Computed values

compound, symmetry, case, method, electron effective mass m* [m0]
yttrium orthoaluminate, R32, -1.2% [1-100] uniaxial strain, PBE, 0.51